Simulation summary

Formula, Space group, System, Theory, Remark, Result
the reaction Al(N(CH3)2)2(Cp)* → Al(N(CH3)2)2* + (Cp)* on Al/Ir-terminated IrAl(110), -, -, r²SCAN+rVV10//rev-vdW-DF2, this method puts whole depositions too far uphill, "energy change of the surface reaction, each species adsorbed on its own -0.19 eV"
elementary step Ta(NH)F2* → Ta(NH)F* + F* on the N-terminated (10-11) surface of ε-phase TaN, -, -, optB88-vdW//rev-vdW-DF2, the same calculation in rev-vdW-DF2 missed its lab check; an earlier saddle may be higher, "forward barrier E_a,fwd, referenced to the adsorbed reactant 0.66 eV"
polar orthorhombic ZrO2 with Ce substituting for 6.25% of the cations, -, "(001) film, -1% biaxial strain, Zr30Ce2O64 SQS cell, homogeneous polarization switching via Pbcm with O crossing the cation planes", DFT-LDA, the same calculation in r2SCAN+rVV10 missed its lab check; real films switch at far lower fields, "intrinsic coercive field from the maximum slope of the switching path, forward 16.3 MV/cm; backward intrinsic coercive field (maximum-slope estimate from the switching path) 17.1 MV/cm"
gaseous HfCl(NH2)3, -, name: triamidochlorohafnium, r²SCAN-D4//ωB97X-D3(BJ), not checked against measurements; the ion is at best metastable; a dipole-bound anion wouldn't show in this basis, EA_ad -0.33 eV
isolated neutral Ni–I atom pair, -, "spin-polarized (unrestricted), lowest state found", scalar-relativistic Hartree-Fock, unlike r2SCAN's, difference between the numbers of majority- and minority-spin electrons at 0.3 Å 1; difference between the numbers of majority- and minority-spin electrons at 0.35 Å 3; difference between the numbers of majority- and minority-spin electrons at 2 Å 3; difference between the numbers of majority- and minority-spin electrons at 2.2 Å 3
(101) face of alpha-cristobalite SiO2 with 2.4 O-bound trimethylsilyl groups and 2.4 OH groups per square nanometre, -, "O atom (in O3; bonded to O, and to C of the surface; accepting an H bond from O) of reacted O3 (turned into CH3O3 (with CH3 from the slab, on Si)), adsorption density 0.61 nm⁻²", HSE06 ΔSCF on r²SCAN+rVV10 geometries, "not checked against measurements; one of several forms of this termination; other products may be lower; less sure, as electrons probably drifted into a level that the hole pulls down", core-level O 1s binding-energy shift (relative to O bonded to 2 O in gaseous O3) -8.43 eV
amorphous SiO2 with one OH group to six Si (modelled as Si36O75H6), -, "one Ar atom, at one cell's lowest site, centred 3.29 Å from the nearest atom of the undisturbed glass, closest contact Ar to O 3.30 Å", PBE0-D3(BJ) on r²SCAN+rVV10 geometries, not checked against measurements; the glass is a bond-switching model, E(host + dissolved gas) − E(host) − E(free gas) -0.23 eV
wurtzite AlN with oxygen substituted on 6.25% of anion sites and a compensating cation-vacancy concentration of 2.08% of cation sites, -, "(0001) film at -3% biaxial strain, Al47N45O3 cell, single domain", DFT (PBEsol), not checked against measurements, "e33 1.05 C/m²; e31 -0.82 C/m²; e15 -0.56 C/m²; e31,f -1.09 C/m²"
loss of Br⁺ from gas-phase BOBr⁺ leaving neutral BO, -, -, ωB97M-V//ωB97X-D3(BJ), not checked against measurements, energy change on dissociation at 0 K 4.10 eV
"antipolar orthorhombic (Pbca) HfO2 with Al on 12.5% of the cation sites and compensating vacancies on 3.12% of the O sites, with the dopants clustered on neighbouring sites", -, fully relaxed Hf28Al4O62 supercell, DFT-LDA, not checked against measurements, total energy relative to the ferroelectric orthorhombic phase (Pca21) -19.3 meV per formula unit
polar orthorhombic (Pca21) ZrO2 with Co on 3.12% of the cation sites and compensating vacancies on 1.56% of the O sites, -, "stress-free, one quasi-random Zr31CoO63 cell, uniform polarization reversal with oxygen crossing the cation planes, through Pbcm", r2SCAN meta-GGA, not checked against measurements, "activation barrier for ferroelectric switching 135.2 meV per formula unit; energy of the polarization-reversed state with respect to the starting state, for a fixed dopant arrangement 0.0 meV per formula unit; switched charge density along c divided by two (P_s) 67.1 μC cm⁻²"
the gas-phase reaction In(OMe)3 + NH3 → In(NH2)(OMe)2 + MeOH, -, -, transition-state theory on PBE0-D3(BJ), not checked against measurements; the saddle lies below the separated products; the reactants first form a complex; the barrier from the reactants' complex may be much higher, base-10 logarithm of the per-molecule reaction rate in s⁻¹ at 300 °C and p(co-reactant) = 100 Pa 6.8; base-10 logarithm of the per-molecule reaction rate in s⁻¹ at 400 °C and p(co-reactant) = 100 Pa 6.2
first intermediate in the aqueous cleavage of the Si-O bond of Si(OCH3)2(CH2OC(O)(C(CH3)(=CH2)))-OCH3 by acid hydrolysis with H3O⁺, -, "3 further explicit waters, etchant at 1 mol/L, associative path; at this point: adduct", B3LYP-D4/C-PCM, -, Si–O distance to the leaving group 1.642 angstrom
MgO, Fm-3m, "N on O's site next to interstitial H, charge 0, C3v symmetry, local vibrational mode: the highest of 2, mainly a stretch of N-H", HSE06 at r²SCAN's lattice, -, ω_harm 3502 cm-1
gaseous ScCl3(C2H4), -, name: trichloro(ethylene)scandium, ωB97M-V without VV10//ωB97X-D3(BJ), not checked against measurements, static isotropic electronic polarizability α_iso 14.9 Å³
Y/F co-doped SrTiO3 perovskite (1 Y replacing Ti and 1 F replacing O per 4 f.u.), -, "lowest-energy configuration found, zero stress, space group P1, pseudocubic axes with a ≤ b ≤ c", r²SCAN+rVV10, "this method missed its lab check; the cell is polar, so this may be a frozen ferroelectric's response; omits the quantum motion that keeps real SrTiO3 non-polar", soft-mode frequency (E ∥ a) 63 cm-1; wavenumber of the soft transverse optical phonon polarised along b 123 cm-1; soft-mode frequency ω_s in the c direction 147 cm-1; Δε_soft/ε_ion along a 0.25; fraction of the b-axis ionic permittivity due to the soft mode 0.14; c-axis soft-mode contribution normalized to the c-axis ionic dielectric constant 0.12
indium gallium zinc oxide, R3m, "iridium dopant on an indium site, μ_i = μ_i(pure element) for every species", r²SCAN with HSE06 band edges, not checked against measurements, E_form (E_F at midgap) 2.68 eV; most stable charge state with the Fermi level at midgap 1 e
isolated neutral Ta–Os atom pair, -, in the lowest electronic state located, scalar-relativistic r²SCAN, -, energy of the next electron configuration found above the lowest at 1 Å separation 0.23 eV; energy of the next electron configuration found above the lowest at 1.1 Å separation 0.20 eV; energy of the next electron configuration found above the lowest at 1.2 Å separation 0.03 eV; energy of the next electron configuration found above the lowest at 1.3 Å separation 0.31 eV; energy of the next electron configuration found above the lowest at 1.4 Å separation 0.61 eV; energy of the next electron configuration found above the lowest at 1.5 Å separation 0.91 eV
SiH(CH3)2(a) → SiHCH3(a) + CH3(a) on the ruthenium (0001) surface, -, -, non-spin-polarized r²SCAN+rVV10//rev-vdW-DF2, the same calculation in rev-vdW-DF2 missed its lab check; these minima needn't be the lowest, forward E_b with the local minimum just ahead of the TS on the path as initial state 0.347 eV; reverse activation barrier from the local minimum immediately after the transition state 0.443 eV
non-polar orthorhombic HfO2 (space group Pbcn) doped with 3.12 cat.% Be and charge-balanced by oxygen vacancies on 1.56% of oxygen sites, -, "relaxed lattice parameters and positions (zero stress), one Hf31BeO63 SQS, no configurational averaging", r²SCAN+rVV10, -, average Bader charge per Be atom 1.76 e; average Bader charge per Hf atom 2.73 e; average Bader charge per O atom -1.37 e
hydrogen in-diffusion at Rh(110), -, "1.6 hydrogen atoms nm⁻², surface to subsurface (depth ≤ 2.15 Å), most stable site in each region", RPBE on rescaled rev-vdW-DF2 geometries, -, zero-point-exclusive overall barrier height 0.67 eV
isolated neutral Y–Te atom pair, -, "zero of energy at infinitely separated atoms, lowest electronic state obtained", scalar-relativistic r²SCAN, not checked against measurements, interaction energy ΔE_int at 2.4 Å -3.648 eV
"dissociative (e,2e) ionization of gas-phase (CF3CO)2O to CF3CO⁺ and neutral CF3CO2", -, parent molecule: trifluoroacetic anhydride, B2GP-PLYP-D3(BJ)//ωB97X-D3(BJ), this method's mean absolute error is over its lab check's limit, thermochemical reaction threshold ΔE(0 K) 12.36 eV
RuAl, Pm-3m, "Al migration by the vacancy mechanism, self-diffusion, rich limits set by the pure elements or spontaneous vacancies, ignoring other compounds", RPBE on r²SCAN geometries, the same calculation in r2SCAN missed its lab check; a structure wasn't relaxed in its final electronic state; the vacancy wasn't relaxed in its final electronic state; diffusion in real samples may be far faster, "activation energy of diffusion with equilibrium vacancies, Ru-rich 5.16 eV; activation energy of diffusion with equilibrium vacancies, Al-rich 6.42 eV"